Simulation summary

Crystal; Symmetry; System; Functional; Result
(010)-oriented Sn13Co2 surface; P-1; spin polarization neglected; r²SCAN; work function 4.32 eV
BeSiP2; Pna2_1; -; r2SCAN+rVV10; computed band gap 1.41 eV
Mn5Si3O12; I4_1/acd; -; r2SCAN+U; "density 4.41 g/cm³; energy above competing phases 46 meV/atom"
ZrGaZnN3; P6_3mc; -; HSE06; "computed least direct gap 3.35 eV; computed band gap with spin-orbit coupling 2.85 eV; density 6.20 g/cm³; energy above competing phases 19 meV/atom"
TlNb8Hf4Si12Sb8Te4; Cmmm; -; r2SCAN+rVV10; bulk modulus 80 GPa
ordered Mg0.25Zn0.75Se; P-43m; carriers: holes; HSE06; "hole mass in HSE06, in the lightest direction 0.77 mₑ; hole mass in HSE06, in the heaviest direction 0.77 mₑ; assured density-of-states mass of the holes in HSE06 1.20 mₑ; complexity factor of the holes in HSE06 1.9; assured complexity factor of the holes in HSE06 1.9; least vertical distance from the holes' band to the next, near its edge, in HSE06 0.00 eV"
(40-1)-oriented Zn12As7Te2 surface; C2/m; -; r²SCAN; surface energy 0.42 J/m2
ZrLa2O5; Pnma; -; HSE06; computed band gap 5.26 eV